antiperovskite Ca3NBi [Pm-3m]
functional: PBE+D4
highest zone-centre vibration of the computed cell: 298.2 cm⁻¹

ordered Zr0.75Ti0.25O2 [I-42m]
functional: GGA-PBEsol
highest zone-centre vibration of the computed cell: 728.3 cm⁻¹

NbV3 [Fm-3m]
functional: PET-OMAD-S (machine-learned potential)
highest zone-centre vibration of the computed cell: 262.9 cm⁻¹
energy of mixing from V and Nb in the Im-3m structure: 46.51 meV/atom

AlPb3 [Pm-3m]
functional: PET-MAD-S 1.6 (machine-learned potential)
highest zone-centre vibration of the computed cell: 72.79 cm⁻¹

ordered Al0.75In0.25N [Pmmm]
functional: GGA-PBEsol
highest zone-centre vibration of the computed cell: 725.9 cm⁻¹

hexagonal Li3Sb
functional: MACE-MPA-0+D3(BJ) (machine-learned potential)
highest zone-centre vibration of the computed cell: 426.9 cm⁻¹

Pb2TiSnO6 [Fm-3m]
functional: MACE-MPA-0 (machine-learned potential)
highest zone-centre vibration of the computed cell: 746.4 cm⁻¹

GaAl3PSbAs2 [Pm]
functional: GFN1-xTB (tight binding)
highest zone-centre vibration of the computed cell: 412.1 cm⁻¹

ordered CsCd0.5Hg0.5Br3 [Fm-3m]
functional: PET-OMat-S (machine-learned potential)
highest zone-centre vibration of the computed cell: 156.5 cm⁻¹

ordered CuGaSe0.5S1.5 [I4/mmm]
functional: SevenNet-0 (machine-learned potential)
highest zone-centre vibration of the computed cell: 198.1 cm⁻¹

TiGe2O6 [C222]
functional: GGA-PBE
highest zone-centre vibration of the computed cell: 970.0 cm⁻¹

ordered Si0.375Ge0.625 [P-43m]
functional: r²SCAN
highest zone-centre vibration of the computed cell: 411.6 cm⁻¹
energy of mixing from Si and Ge in the Fd-3m structure: 17.59 meV/atom

YScAl2O6 [R32]
functional: MACE-MPA-0 (machine-learned potential)
highest zone-centre vibration of the computed cell: 748.9 cm⁻¹

GeO2 [P43212]
functional: MACE-MPA-0 (machine-learned potential)
highest zone-centre vibration of the computed cell: 864.2 cm⁻¹

In4Al3GaP6As2 [Pm]
functional: GFN1-xTB (tight binding)
highest zone-centre vibration of the computed cell: 385.9 cm⁻¹
energy of mixing from In2Ga2P3As and In2Al2P3As in the R3m structure: -15.25 meV/atom

ordered Si0.75Ge0.25 [P-4m2]
functional: GGA-PBEsol
highest zone-centre vibration of the computed cell: 486.0 cm⁻¹

TiSnSi2O8 [P3m1]
functional: SevenNet-l3i5 (machine-learned potential)
highest zone-centre vibration of the computed cell: 1070 cm⁻¹

zincite (ZnO)
functional: GGA-PBE
highest zone-centre vibration of the computed cell: 509.9 cm⁻¹

Ca3MgF8 [Pm-3m]
functional: MACE-MPA-0 (machine-learned potential)
highest zone-centre vibration of the computed cell: 394.6 cm⁻¹

Ge2BiSbS5 [Cm]
functional: PET-OMat-S (machine-learned potential)
highest zone-centre vibration of the computed cell: 270.8 cm⁻¹

Ge2N2O [Cmc21]
functional: MACE-MPA-0 (machine-learned potential)
highest zone-centre vibration of the computed cell: 782.5 cm⁻¹

Y3InN4 [Pm-3m]
functional: GGA-PBEsol
highest zone-centre vibration of the computed cell: 429.3 cm⁻¹
energy of mixing from YN and InN in the Fm-3m structure: 29.29 meV/atom

ordered Zn0.5Cd0.5CO3 [R-3]
functional: GGA-PBE
highest zone-centre vibration of the computed cell: 1360 cm⁻¹
energy of mixing from CdCO3 and ZnCO3 in the R-3c structure: 0.006 meV/atom

ordered Hf0.25Ti0.75O2 [C222]
functional: GGA-PBEsol
highest zone-centre vibration of the computed cell: 833.4 cm⁻¹
energy of mixing from TiO2 and HfO2 in the I41/amd structure: 15.00 meV/atom

ordered Si0.25Ge0.75 [Imm2]
functional: Tersoff (force field)
highest zone-centre vibration of the computed cell: 428.9 cm⁻¹
energy of mixing from Ge and Si in the P63/mmc structure: 5.359 meV/atom

SnSeS [P2/m]
functional: r2SCAN+D3(BJ)
highest zone-centre vibration of the computed cell: 316.3 cm⁻¹
energy of mixing from SnS2 and SnSe2 in the P-3m1 structure: 6.859 meV/atom

Cs2AgInCl6 double perovskite
functional: GGA-PBEsol
highest zone-centre vibration of the computed cell: 275.9 cm⁻¹

TlAlSe2 [I4/mcm]
functional: PET-OMAD-S (machine-learned potential)
highest zone-centre vibration of the computed cell: 390.9 cm⁻¹

GeC2O6 [C222]
functional: MACE-MPA-0+D3(BJ) (machine-learned potential)
highest zone-centre vibration of the computed cell: 1139 cm⁻¹

Al4AsSb3 [P-43m]
functional: PBE+D3(BJ)
highest zone-centre vibration of the computed cell: 353.6 cm⁻¹
Poisson's ratio (Hill average): 0.271
Vickers hardness (empirical estimate): 4.751 GPa
longitudinal speed of sound in a polycrystal: 4.920 km/s
transverse speed of sound in a polycrystal: 2.756 km/s
elastic Debye temperature: 302.7 K

LiAg2Cu2Cl5 [Cm]
functional: GGA-PBE
highest zone-centre vibration of the computed cell: 341.8 cm⁻¹

cubic perovskite SrHfO3
functional: GGA-PBE
highest zone-centre vibration of the computed cell: 849.8 cm⁻¹